Compound; Space group; Functional; Mean distance from Cu to its 8 nearest neighbours [Å]; Mean distance from Ni to its 8 nearest neighbours [Å]
monoclinic Ru4Co2CuNiAl4; C2/m, #12; PBE; 2.535; 2.531